Simulation summary

| Formula | Space group | Functional | Result |
|---|---|---|---|
| Sr8Al11MoO24Se2 | P1 | r2SCAN | modulus of rigidity (G) 29 GPa; E-modulus 77 GPa |
| Zr5Ge3 | P63/mcm | r²SCAN+rVV10 | elongation of the Wulff polyhedron 1; flatness of the equilibrium crystal shape 1.102; Wulff area ratio A_{hkl}/A_total for the dominant form 36 %; weighted surface energy of the Wulff shape 2.07 J/m²; nanoparticle formation energy (size 5 nm) -0.580 eV atom⁻¹; sphericity of the Wulff shape 0.96 |